First-principles data

KWN2F (space group P4/mmm)
functional: GGA-PBE
near-Fermi-level density of states (DOS, window half-width ≈ 0.2 eV): 0.317 states/eV per atom

D022 hafnium trialuminide
functional: GGA-PBE
near-Fermi-level density of states (DOS, window half-width ≈ 0.2 eV): 0.321 states/eV per atom
average vF: 6.444 10⁵ m/s
direction-averaged ωp: 4.806 eV
intraband plasma energy for polarisation parallel to the basal plane: 4.908 eV
ωp ∥ c: 4.596 eV
orientation-averaged ρλ product: 15.31 10⁻¹⁶ Ω m²